First-principles data

Calculations on Ba2RhAgN (space group P4/mmm) with PET-OMat-S (machine-learned potential) yield a VRH shear modulus G of 25.94 GPa, an E_Hill of 66.95 GPa, a c11 of 85.46 GPa, a c12 of 16.27 GPa, a c13 of 26.36 GPa and a c33 of 216.5 GPa. With PET-OMat-S (machine-learned potential), we obtain for Y6PSe3S2 (space group C2/m) a VRH shear modulus G of 39.41 GPa, an E_Hill of 101.2 GPa, a polycrystalline Poisson's ratio ν (Hill average) of 0.284, a vL (polycrystal) of 5.000 km/s, a polycrystalline shear wave velocity of 2.746 km/s and a θD from elastic constants of 320.9 K. Calculations on Zn6Te5S (space group P31m) with Stillinger-Weber (force field) yield a VRH shear modulus G of 25.11 GPa, an E_Hill of 66.88 GPa, a highest zone-center phonon frequency of the computed cell of 413.2 1/cm, an alloy formation enthalpy from the P63mc parent compounds ZnTe and ZnS of 13.40 meV/atom, a polycrystalline Poisson's ratio ν (Hill average) of 0.332 and a vL (polycrystal) of 4.262 km/s. Calculations on YCuSnS3 (space group Ama2) with MACE-MPA-0 (machine-learned potential) yield a VRH shear modulus G of 17.23 GPa, an E_Hill of 44.60 GPa, a polycrystalline Poisson's ratio ν (Hill average) of 0.294, a vL (polycrystal) of 3.601 km/s, a polycrystalline shear wave velocity of 1.944 km/s and a θD from elastic constants of 229.5 K. Calculations on Y3Sc2AlIn2N8 (space group P2/m) with DFT-PBEsol yield a VRH shear modulus G of 104.3 GPa, an E_Hill of 261.4 GPa, a polycrystalline Poisson's ratio ν (Hill average) of 0.253, a vL (polycrystal) of 7.217 km/s, a polycrystalline shear wave velocity of 4.148 km/s and a θD from elastic constants of 592.2 K. Calculations on MgHfN2 (space group R-3m) with DFT-r2SCAN yield a VRH shear modulus G of 147.4 GPa, an E_Hill of 355.9 GPa, a c11 of 483.8 GPa, a c12 of 103.7 GPa, a c13 of 68.28 GPa and a c33 of 391.1 GPa. With MACE-MPA-0 (machine-learned potential), we obtain for La2Ni2Zn (space group C2/m) a VRH shear modulus G of 16.69 GPa, an E_Hill of 46.09 GPa, a polycrystalline Poisson's ratio ν (Hill average) of 0.381, a vL (polycrystal) of 3.420 km/s, a polycrystalline shear wave velocity of 1.502 km/s and a θD from elastic constants of 183.9 K. With rVV10, we obtain for InSeS (space group Cm) a VRH shear modulus G of 15.25 GPa, an E_Hill of 40.05 GPa, an alloy formation enthalpy from the C2/m parent compounds InSe2 and InS2 of 14.21 meV/atom and a polycrystalline Poisson's ratio ν (Hill average) of 0.313. With PET-OMAD-S (machine-learned potential), we obtain for YPdSn (space group P-62m) a VRH shear modulus G of 39.46 GPa, an E_Hill of 104.5 GPa, a c11 of 154.1 GPa, a c12 of 64.57 GPa, a c13 of 86.58 GPa and a c33 of 113.7 GPa. Calculations on YAlO2S (space group P4mm) with MACE-MPA-0 (machine-learned potential) yield a VRH shear modulus G of 71.01 GPa, an E_Hill of 179.1 GPa, a c11 of 249.7 GPa, a c12 of 102.5 GPa, a c13 of 62.88 GPa and a c33 of 190.2 GPa. Calculations on Ta3NbCo8Ga4 (space group Pm-3m) with MACE-MPA-0 (machine-learned potential) yield a VRH shear modulus G of 57.66 GPa, an E_Hill of 159.5 GPa, a highest zone-center phonon frequency of the computed cell of 249.9 1/cm, an alloy formation enthalpy from the Fm-3m parent compounds TaCo2Ga and NbCo2Ga of -0.740 meV/atom and a polycrystalline Poisson's ratio ν (Hill average) of 0.383. Calculations on AgInTiS3 (space group Cmcm) with DFT-PBEsol yield a VRH shear modulus G of 25.83 GPa, an E_Hill of 67.95 GPa, a polycrystalline Poisson's ratio ν (Hill average) of 0.315, a vL (polycrystal) of 4.433 km/s, a polycrystalline shear wave velocity of 2.302 km/s and a θD from elastic constants of 278.8 K.